* H-terminated Si(100)-(2×1) (one H per dimer atom), etch step (*Si)2(*SiH)Si• + Br2(g) → (*Si)2(*SiH)SiBr + Br(g) (the dangling bond taking Br from Br2), A_cell = 1.18 nm²: r2SCAN+rVV10 (remark: without the halogen atom's spin-orbit coupling) zero-point vibrational energy (ZPVE) correction to the reaction energy, with reactants and products at infinite separation 0.01 eV